Computed values

## Ag5CuSn2 (P2_1/m), under uniaxial strain of +2.4% in the [001] direction
PBEsol results
a-axis length: 7.681 angstrom
lattice parameter b: 4.644 angstrom
unit-cell parameter c: 7.980 angstrom
theoretical density: 9.914 g/cm³
nearest-neighbor distance averaged over all atoms: 2.843 angstrom
shortest Ag nearest-neighbour distance: 2.803 angstrom

## Cu2CdSnO4 (P-3m1), at 4 GPa
PBEsol results
remark: doubtful
DOS within ~0.2 eV of EF: 0.406 states/eV per atom

## S (P3_221)
revPBE+D3 results
me*: 1.17 m_0

## Ni2HgSi (P4/mmm), at 12 GPa
PBE results
remark: without LO-TO splitting
ω_max(Γ): 346 cm-1

## ordered Ta0.5Nb0.5N (P-6m2)
r2SCAN+D3(BJ)-ATM results
DOS within ~0.2 eV of EF: 0.165 states/eV per atom
⟨vF⟩: 4.348 10⁵ m/s
Voigt–Reuss–Hill shear modulus: 228.7 GPa
Hill-averaged Young's modulus: 564.0 GPa
elastic constant C11: 664.2 GPa
elastic constant C12: 230.8 GPa

## BaAl2ZrO6 (I-42m)
PBE results
remark: doubtful: it includes the strain energy of another functional's geometry
formation enthalpy: -2.89 eV atom⁻¹

## CsCl-type RuAl
revPBE results
DOS within ~0.2 eV of EF: 0.813 states/eV per atom
⟨vF⟩: 5.449 10⁵ m/s

## CaCO3 (Pnma), biaxially strained by +2% in the (010) plane, cell otherwise fixed
PBE results
nearest-neighbor distance averaged over all atoms: 1.521 angstrom
shortest C nearest-neighbour distance: 1.296 angstrom
longest C bond length in the first coordination shell: 1.305 angstrom